1. amorphous In-Ga-Zn oxide (In:Ga:Zn = 1:1:4), Zn atom (bonded to 4 O; 3.05 Å from the defect) at an O vacancy with one H 3.8 Å away (charge -1; as H on metal; the missing O was bonded to 1 In, 1 Ga and 2 Zn; the metals nearest to the vacant site are Zn at 1.6 Å, In at 1.6 Å, Zn at 2.1 Å, Zn at 2.4 Å and Ga at 2.9 Å): DFT (r2SCAN) (remark: such values missed their lab check; a learned potential made the glass; it may ionize in a larger cell; metals trap two of the electrons, and in HSE06 such forms are almost never as stable as charge +1) quadrupole coupling C_Q of ⁶⁷Zn 14.1 MHz, field-gradient asymmetry η 0.61
2. second transition state in the aqueous cleavage of the Si-Sb bond of SiH2(OH)-SbH2 (a cluster model of antimony-doped silicon) by HF2⁻ with NH4⁺, 3 further explicit waters, etchant at 1 mol/L, its parts already together, associative path; at this point: Si-Sb breaks: ωB97M-V/SMD//B3LYP-D4 Si-Sb Wiberg bond order (bond to the leaving group) 0.30, intrinsic atomic orbital charge on the central Si 1.33 e, intrinsic atomic orbital charge on the leaving Sb -0.46 e
3. the gas-phase reaction MoH2Cp2 + Si(NH2)(OSiH3)3 → MoH2(NH2)Cp + Si(OSiH3)3(cyclo[CHCHCHCHCH]), second reactant: a molecular model of an amino group on oxide; surface modeled: silicon oxynitride: PBE0-D3(BJ)//ωB97X-D3(BJ) (remark: not checked against measurements) reaction enthalpy at 298 K 252.0 kJ/mol
4. luzonite-type Ga0.75Al0.25As, Pd interstitial (Pd_i), an ordered alloy, with the pure elements as reservoirs: r2SCAN with HSE06 band edges (remark: a lower state may be missing; not checked against measurements) formation energy with Fermi level in mid gap 1.19 eV, most stable charge with Fermi level in mid gap 0.00 e
5. a single Cr adatom on Al(100): RPBE (remark: the same calculation in r2SCAN+rVV10 missed its lab check on metal adatoms) adsorption energy from the free atom (negative if bound) -2.325 eV
6. zinc-blende InP [F-43m], O on P's site next to Sn on In's site, charge 0, C3v symmetry, local vibrational mode: the highest of 2, 2-fold degenerate: HSE06 at r2SCAN's lattice harmonic wavenumber (64-site cell, one k-point) 420 cm-1
7. ZrO2:Al (12.5 cat%) in the monoclinic P21/c phase with compensating V_O on 3.12% of sites, clamped to the polar phase's (001) plane at 0% biaxial strain, in its own lowest orientation, one quasi-random Zr28Al4O62 cell: r2SCAN+rVV10 mean Bader charge of Al 2.60 e, mean Bader charge of Zr 2.67 e, mean Bader charge of O -1.37 e
8. a single Rh adatom at a close-packed step of Pt(100): DFT (PBEsol) (remark: functionals disagree on its spin) energy at the step's foot relative to the terrace -0.246 eV
9. fluorinated wurtzite-phase ZnO(10-10) carrying 11.9 F/nm², Cl atom (in Cl3Ti; bonded to Ti, and to 2 Zn of the surface) of reacted TiCl4 (split into Cl3Ti (on F, O and Zn) and Cl (on Zn)), coverage 0.75 per nm²: HSE06 ΔSCF on r2SCAN+rVV10 geometries (remark: not checked against measurements; the surface is metastable, as it has a lower form; other products may be lower) core-level Cl 2p3/2 binding-energy shift (relative to Cl bonded to Ti in gaseous TiCl4) 0.11 eV
10. cubic copper (Cu) [Fm-3m], cleavage along a (111) plane doped with Bi at Cu sites, 9.04 Bi per nm² or 1 per 2 primitive cells of the plane, neutral cell, cut between atomic planes 2.06 Å apart: r2SCAN+rVV10 on r2SCAN geometries (remark: not checked against measurements; the guests by themselves already part the crystal) relaxed work of separation (both faces together) 1.407 J/m²
11. 4H-SiC [P6₃mc], carbon-site manganese, 4H polytype, quasi-cubic (k) C site, charge +1, 2 unpaired electrons, Mn relaxed off the site, like an interstitial beside a vacancy, no free-carrier scattering, 1e20 defects/cm³, averaged over directions: PBEsol (partly with r2SCAN force constants) + T-matrix and Boltzmann transport (remark: the same calculation in r2SCAN missed its lab check on dopants that give free carriers; the defect's scattering is probably a little low; leaves out scattering by the defect's spin or reorientation; from a small supercell, whose images affect the defect strongly) reduction of the lattice thermal conductivity at 300 K 67 %, added thermal resistivity at 300 K 4.7 m K/kW
12. clean Mo(110), band of the wag of H bonded to Mo and Si (one mode per cell) at the reacting site before the step SiH2* → SiH* + H* (earlier: SiH4 dissociates at its bond to H, then the fragment gives H to the face), 1.1 nm² cell: r2SCAN+rVV10 (remark: such values missed their lab check in r2SCAN+rVV10) harmonic wavenumber 302 cm-1, harmonic wavenumber with D in place of H 226 cm-1
13. SiO2 [P41212], α-cristobalite structure, in tension along [001], other stresses relaxed: RPBE (remark: not checked against measurements; in r2SCAN an instability sets in before the peak) engineering tensile strain at the peak stress 43.8 %
14. gaseous Co(CO)(NO)(N2), name: carbonyl(dinitrogen)(nitrosyl)cobalt: G0W0@ωB97X-D3(BJ)//ωB97X-D3(BJ) (remark: not checked against measurements; spin-contaminated) binding energy of occupied level 13 (counted from the highest, with levels of like energy grouped) 16.0 eV, binding energy of occupied level 14 (counted from the highest, with levels of like energy grouped) 16.1 eV, binding energy of occupied level 15 (counted from the highest, with levels of like energy grouped) 16.7 eV, binding energy of occupied level 16 (counted from the highest, with levels of like energy grouped) 16.9 eV, binding energy of occupied level 17 (counted from the highest, with levels of like energy grouped) 17.4 eV, binding energy of occupied level 18 (counted from the highest, with levels of like energy grouped) 19.2 eV
15. Ti48C12N40 in the amorphous state, melt-quenched: r2SCAN on PBEsol geometries (remark: some light atoms bonded to each other; a learned potential made the glass) rough share of the projected density of states at the Fermi level (on Ti) 90 %, rough share of the projected density of states at the Fermi level (on C) 2 %, rough share of the projected density of states at the Fermi level (on N) 7 %
16. fluorinated monoclinic HfO2(-111), with 18.3 F per nm², after adding 3.1 HF per nm², one impact of a neutral 25 eV Ar atom, incident along the normal, on a line that passes 1.60 Å from F 2.5 Å below the top and 0.76 Å from F 3.6 Å below the top, slab at 0 K, depths below the host's highest atom, negative above it: r2SCAN molecular dynamics (remark: one trajectory, not a mean) distance from the projectile to its nearest atom (at 364.4 fs) 3.93 Å